First-principles data

platinum (Pt) [Fm$\bar{3}$m, #225], (223) facet, vicinal to (111), no surface reconstruction by RPBE on rescaled PBEsol geometries (remark: not checked against measurements) => workfunction 5.45 eV [experimental value: Pt (fcc, Fm-3m): work function 5.65 eV (polycrystal)]
amorphous InGaZnO_x (In/Ga/Zn molar ratio 1/4/1), O atom (bonded to 2 Ga and 1 Zn; to 2 Ga and 2 Zn without the defect; 3.77 Å from the defect) at interstitial H (charge -1; as H on metal; nearest metals Zn at 1.8 Å, In at 1.9 Å, Ga at 2.9 Å, Zn at 2.9 Å and In at 3.1 Å) by HSE06 on r²SCAN geometries (remark: such values missed their lab check; a learned potential made the glass; usually not the lowest form at this charge) => ¹⁷O quadrupole coupling C_Q (eQV_zz/h) 5.23 MHz
clean (1$\bar{1}$02) face of Al$_2$O$_3$ in the alpha phase, C atom (bonded to O and 2 C; one of 2 alike) of intact adsorbed acetylacetone (enol), coverage 0.82 × 10¹⁴ cm⁻² by r²SCAN on r²SCAN+rVV10 geometries (remark: at best metastable, as a reacted form is lower) => ground-state q$_{Bader}$(C) 0.40 e, max–min spread in initial-state C 1s chemical shifts among like atoms 0.25 eV
Mo atom dissolved interstitially in amorphous W$_2$N, atom relaxed after insertion at the largest voids, unweighted mean over sites by PBEsol on r²SCAN geometries (remark: not checked against measurements; a learned potential made the glass; an estimate, as the glass settled further at some sites) => solution energy with respect to elemental bulk Mo 0.46 eV
aluminium nitride (AlN), osmium-on-aluminum substitution (Os$_{Al}$), charge +3, spin 1, about C3v symmetry, nucleus: Al with 4 N at 1.85 to 2.00 Å, 3.21 Å from the atom with the most spin, mean of 6 alike by PBEsol on HSE06 geometries (remark: the isotropic part lacks core polarization) => ²⁷Al Fermi contact coupling A$_{iso}$ 7.15 MHz, ²⁷Al dipolar hyperfine coupling b (A$_∥$ = a$_{iso}$ + 2b) 1.43 MHz
CH$_3$CNCH$_3$* → CH$_3$CNCH$_2$* + H* step on the (101) face of Al/Cu-terminated θ-CuAl$_2$ by optB88-vdW//rev-vdW-DF2 (remark: not checked against measurements) => surface reaction energy ΔE, each adsorbate in its own cell 0.47 eV
CH$_3$NH* → CH$_3$* + NH* on Al-terminated NiAl(100) by rev-vdW-DF2 (remark: this method missed its lab check) => transition-state energy relative to the adsorbed reactant 2.15 eV
clean CoSi$_2$(111) with the surface stacking sequence Si/Co/Si, N atom (bonded to 2 N, and to Co of the surface) of intact adsorbed benzotriazole, coverage 0.91 × 10¹⁴ cm⁻² by r²SCAN ΔSCF on r²SCAN+rVV10 geometries (remark: its lab check passed, but had no case like this) => N 1s binding energy (referenced to the Fermi level, calibrated to one measured line) 400.53 eV
gaseous Y(vinyl)3, name: trivinylyttrium by binary-encounter-Bethe (BEB) theory on G0W0 levels//ωB97X-D3(BJ) (remark: not checked against measurements) => electron-impact TICS at 70 eV 21.3 Å², electron-impact TICS at 100 eV 20.3 Å², electron-impact TICS at 200 eV 15.8 Å², electron-impact TICS at 500 eV 9.10 Å², electron-impact TICS at 1000 eV 5.48 Å²
Ge(111), with one H on each top Ge atom, etch step (*Ge)GeF3 + HF(g) + H2O(g) → *GeH + GeF4(g) + H2O(g) (HF breaking the last Ge-Ge back bond, with H2O as the proton's relay; once the site has reacted with 2 HF), 1.25 nm² cell by HSE06-D3(BJ)//r²SCAN+rVV10 (remark: its k-points omit Γ, so the gap may be too wide; may include the relief of strain in an etched pit; other bonds change too; the product probably lies well above its usual form) => theoretical electronic band gap of the thin slab model at the end of the step, including surface states, with any evolved gas removed 1.79 eV, highest occupied energy level of the slab relative to vacuum after the reaction step and removal of any gaseous product -4.84 eV, lowest unoccupied energy level of the slab relative to vacuum after the reaction step and removal of any gaseous product -3.05 eV
silicon at a Σ = 19 (331)[1$\bar{1}$0] symmetrical tilt boundary in an fcc copper bicrystal, substitutional for Cu in the GB plane, 1.11 nm² per solute by r²SCAN (remark: this method missed its lab check) => ΔE$_{seg}$ (bulk Cu substitutional reference, negative = exothermic segregation) -0.05 eV
2H-molybdenum(IV) sulfide, fluorine-on-sulfur substitution adjacent to a titanium-on-molybdenum substitution (F$_{S}$–Ti$_{Mo}$), 2H polytype, at the measured lattice, charge -1, atom: Ti with 1 F at 2.17 Å and 5 S at 2.39 to 2.40 Å, part of the defect by r²SCAN ΔSCF (remark: such values missed their lab check, which had only other elements) => Ti 2p core-level binding energy shift relative to substitutional Ti on the Mo site in charge state -2 0.73 eV, initial-state contribution to the Ti 2p core-level shift relative to substitutional Ti on the Mo site in charge state -2 0.79 eV, final-state contribution to the Ti 2p core-level shift relative to Ti on the Mo site in charge state -2 -0.06 eV
amorphous In-Zn oxide (In:Zn = 1:3), O atom (bonded to 2 In and 2 Zn; 2.92 Å from the defect) at interstitial H (charge +1; as a hydroxyl; nearest metals Zn at 2.2 Å, Zn at 2.3 Å, Zn at 2.5 Å, Zn at 2.7 Å and Zn at 2.7 Å) by HSE06 on r²SCAN geometries (remark: such values missed their lab check; a learned potential made the glass) => ¹⁷O quadrupole coupling C_Q (eQV_zz/h) 1.75 MHz
aluminium arsenide (AlAs), antisite aluminum on the arsenic sublattice (Al$_{As}$), spin magnetic moments of 0 and 1 μB in charge states +4 and +3, respectively by DD-r²SCAN (remark: one charge is never the lowest (negative U); such barriers missed their lab check, and real ones can be far lower) => Marcus barrier for electron capture in charge state +4 1.36 eV, E$_b$,p (classical, CC diagram, q = +3 before capture) 0.03 eV, nonradiative hole capture barrier in the Marcus approximation, charge state +3 before capture 0.03 eV
cubic diamond (carbon), silicon-vacancy complex (Si$_{C}$–V$_{C}$), spin-1/2 defect with charge +1, near-C_2h configuration by DD-PBE0 on HSE06 geometries => integrated spin density summed over all C sites 0.98 electrons, integrated spin density summed over all Si sites 0.02 electrons
gallium(III) antimonide (GaSb) [F$\bar{4}$3m, #216], stretched equally in all directions within (100), thickness unconstrained by r²SCAN => effective elastic constant of the slowest sound wave at a biaxial strain of 14% 4.8 GPa